formula & functional & remark & hop frequency per pathway for crossing the descending step at 25 °C [s⁻¹] & hop frequency per pathway for crossing the descending step at 100 °C [s⁻¹] & hop frequency per pathway for crossing the descending step at 250 °C [s⁻¹] & hop frequency per pathway for crossing the descending step at 400 °C [s⁻¹] \\
\hline
a single Co adatom at a close-packed step of Cu(100) & transition-state theory on RPBE with r2SCAN+rVV10's prefactor & the same calculation in r2SCAN+rVV10 missed its lab check on barriers & 0.018 & 14 & 27000 & 1.8e+06 \\
isolated Ir adatom at an Ni-alloyed B-type step edge on Ir(111) (Ni in alternate edge sites) & transition-state theory on PBEsol & the same calculation in r2SCAN+rVV10 missed its lab check on barriers; the adatom is metastable, as it's lower once it enters or rearranges the surface; the added element's arrangement is assumed & 4.2e-05 & 0.093 & 610 & 79000 \\